Formula	Space group	Case	Method	Result
Ti₆Ga₂O	Fm3̄m, cubic	neutral native oxygen interstitial, 36-site supercell, all Δμ = 0 relative to the elemental phases	r²SCAN+D3(BJ)	formation energy -3.14 eV
CuIrIn₄	P4/mmm, tetragonal	-	GGA-PBEsol	density of states within about 0.4 eV of the Fermi level 0.416 states/eV per atom
Li₂CdSb	Fm3̄m, cubic	-	MS-PBEl	calculated band gap 0.00 eV
V₆RhGa	Pm3̄, cubic	neutral rhodium vacancy, supercell of 32 atoms	r2SCAN meta-GGA	density of states within about 0.4 eV of the Fermi level 1.105 states/eV per atom